When In3Al2P5 [R3m] is calculated with PBEsol, the formation energy from the elements is -0.3 eV per atom.
When CoPtSi [P4/nmm, tetragonal] is calculated with r2SCAN, the formation energy from the elements is -0.5 eV per atom.
When K<sub>8</sub>AgAuBr<sub>6</sub> [Immm, orthorhombic] is calculated with HSE06, the formation energy from the elements is -1.4 eV per atom.
When NbRuSi [Pnma, orthorhombic] is calculated with PET-OMat-S (machine-learned potential), the formation energy from the elements is -0.7 eV per atom.
When Mn<sub>3</sub>Sn [Pm-3m, cubic] is calculated with TM (remark: not the ground state), the formation energy from the elements is 0.0 eV per atom.
We ran LDA on HfZr<sub>2</sub>VTe<sub>8</sub> [P2/m, monoclinic] (remark: doubtful: it includes the strain energy of another functional's geometry) and found that its formation energy from the elements is -0.7 eV per atom.
We ran SOGGA on CaPdAs [P-6m2, hexagonal] and found that its formation energy from the elements is -0.9 eV per atom.
We ran r2SCAN on ZnGaAlSe<sub>3</sub>Te [P1, triclinic] and found that its formation energy from the elements is -0.8 eV per atom.
As measured, AuSn4 (η, PtSn4 type, Aea2) has a formation enthalpy of -39.5 kJ/mol. We ran HSE06 on eta-AuSn<sub>4</sub> [Ccce, orthorhombic] and found that its formation energy from the elements is 0.0 eV per atom.
We ran r2SCAN on Fe<sub>3</sub>CoS<sub>6</sub> [R-3, rhombohedral] (remark: doubtful: it includes the strain energy of another functional's geometry) and found that its formation energy from the elements is -0.3 eV per atom.
When VNi<sub>5</sub>As [P4/mmm, tetragonal] is calculated with r2SCAN, the formation energy from the elements is -0.2 eV per atom.
We ran MACE-MPA-0 (machine-learned potential) on SrPt<sub>4</sub>Sb<sub>6</sub> [C2/c, monoclinic] and found that its formation energy from the elements is -0.6 eV per atom.